Formula	Space group	Theory	Remark	Net magnetic moment [μB per atom]
BaGeN2	I-42d	HSE06+D3	-	0.0
BaPdSnSe4	I4/mcm	r2SCAN	the magnetic order is undecided	0.2
Sr3Cu2O6	I4/mmm	r2SCAN	-	0.0
Ni3Al4O9	C2/m	r2SCAN	-	0.0
Ba2BS6	P21/c	r2SCAN+rVV10	-	0.0
In2Sn7Te10	P4/mmm	r2SCAN+rVV10	-	0.0
MnCoAs	Pnma	r2SCAN	-	1.0
MgCd2Te3	Cc	r2SCAN+rVV10	-	0.0
RbBaBiF6	Cm	r2SCAN+U	-	0.0
RbZn2GaSe3S	C2/c	r2SCAN	-	0.0
Ta (tantalum)	P6/mmm	r2SCAN	the magnetic order is undecided	0.0
Zn2SnSiN4	Pc	HSE06	-	0.0
PtGe5As2	P-1	r2SCAN+rVV10	-	0.0
NbSiBi	P4/nmm	r2SCAN	-	0.0
Nd2O3 (neodymium oxide)	P-3m1	r2SCAN0	4f moments left out	0.0
NiGa3V4O16	P-1	r2SCAN+U	the magnetic order is undecided	0.0